β-silicon nitride, antimony incorporated on the nitrogen sublattice (Sb_N), N site with 3 Si ligands, mean bond length 1.74 Å, net spin moment 0 μB when the charge is 0 and 1 μB when it is -1 by DD-r²SCAN (remark: it has rearranged away from the named sites; one charge is never the lowest (negative U); such values missed their lab check) -> vertical emission energy if radiative (electron capture at charge 0) 0.24 eV, vertical photoionization energy (electron release from charge -1) 3.27 eV, vertical emission energy if radiative (hole capture at charge -1) 3.68 eV, vertical photoionization energy (hole release from charge 0) 6.72 eV
free pair of neutral tantalum and tungsten atoms, lowest electronic state found, classical scattering, repulsive part of the potential, vs. center-of-mass energy by scalar-relativistic r²SCAN (remark: not checked against measurements) -> momentum-transfer cross section (at 100 eV) 4.90 Å², momentum-transfer cross section (at 300 eV) 3.40 Å², momentum-transfer cross section (at 1000 eV) 2.10 Å², momentum-transfer cross section (at 3000 eV) 1.25 Å²